At the HSE level, a Si vacancy with added H near the interface of nitrided SiO2 on 4H-SiC(11-20) (2.2 Å into the 4H-SiC from interface 1) (remark: one site in one model; this method missed its lab check) shows an isotropic C-13 hyperfine coupling of the atom with the most spin (charge state -1) of 58.9 MHz.